Computed values

HISS gives bismuth replacing lanthanum in hexagonal lanthanum oxide (P-3m1, no. 164) (spin state with total moment 0 μB for defect charge +2 and 1 μB for defect charge +1) (remark: one charge is never the lowest (negative U); one vibration describes it poorly; such barriers missed their lab check, and real ones can be far lower) a classical capture barrier from the configuration-coordinate curves (electron capture at charge +2) of 1.02 eV and a Marcus capture barrier (electron capture at charge +2) of 0.26 eV.
r2SCAN gives phosphorus replacing carbon complexed with a carbon interstitial in 4H-silicon carbide (at the h site of C, total magnetic moment 1 μ_B for q = 0 and 0 μ_B for q = -1) (remark: such barriers missed their lab check, and real ones can be far lower) a classical capture barrier from the configuration-coordinate curves (electron capture at charge 0) of 0.11 eV, a Marcus capture barrier (electron capture at charge 0) of 0.07 eV and a Marcus capture barrier (hole capture at charge -1) of 1.63 eV.